Calculated properties

Crystal, Space group, System, expt., Method, Remark, Magnetization M [μB per atom]
C₂K₃O₁₂V₃, P31m, -, -, PBE+U, -, 0.10
Te₂V, -, 2D sheet, -, DFT-PBE, -, 0.29
MnAu2, I4/mmm, +1.6% biaxial strain in the (001) plane, "unstrained MnAu2 (I4/mmm): saturation moment per atom 1.16 μB (in a saturating field, field-induced ferromagnetic state, above 20 kOe)", DFT-PBEsol, -, 1.33
Ti2NbWCo8, Pmm2, -, -, DFT (r2SCAN), doubtful, 0.94
Co3Pt2Mn, P4/mmm, -, -, LAK, -, 1.63
tetragonal CaMnO₃, -, -, -, DFT (LDA), -, 0.00
MoS₄V, P-3m1, -, -, optB86b-vdW, -, 0.12
Eu3FeO, Pm-3m, "-3% biaxial strain in the (110) plane, other dimensions held", -, DFT-PBE, -, 4.70
B2 CoTi, -, -, -, r2SCAN+rVV10, -, 0.45
CrN, I4/mmm, at 5 GPa, -, hybrid DFT (HSE06), -, 0.00
Ge₂Te₅V₂, P3m1, -, -, DFT-PBEsol, -, 0.49
Cu₂FeSb₂W, P4mm, +4.5% uniaxial strain along [110], -, TPSS, -, 0.00